DD-PBE0 on HSE06 geometries run on HfZrO4 (Pc), Cr on Hf's site, polar orthorhombic phase, Hf and Zr in alternate (001) planes, charge +1, spin 1/2, about C1 symmetry (remark: may be spin-contaminated) finished: sum of Cr atomic spin populations = 1.17 electrons, sum of Hf atomic spin populations = 0.01 electrons, sum of O atomic spin populations = -0.19 electrons, sum of Zr atomic spin populations = 0.01 electrons
r²SCAN on HSE06 geometries run on sinoite (disilicon dinitride oxide), chromium on the silicon site, spin-1/2 center with charge +1 and roughly C1 symmetry finished: sum of Cr atomic spin populations = 1.06 electrons, sum of N atomic spin populations = -0.11 electrons, sum of O atomic spin populations = 0.01 electrons, sum of Si atomic spin populations = 0.04 electrons